Calculated properties

Crystal & Space group & Case & Functional & Result \\
\hline
rhombohedral Na3WO3F3 & No. 146 & - & PBEsol & volume 13.4 Å3/atom \\
monoclinic Mg4ZnCdAs4 & No. 8 & - & PBEsol & min. optical phonon freq. at Γ (imag. as negative) 55.56 cm^-1 \\
tetragonal AgIn4AlSe8 & No. 111 & - & HSE06 & calculated minimum direct band gap 1.502 eV \\
InAl2NAs2 & P3m1 & -3% biaxial strain in the (0001) plane & PBEsol+D3(BJ) & E(ε) − E(0) 20.34 meV per atom; mean in-plane normal stress in the tension-positive convention -5.585 GPa \\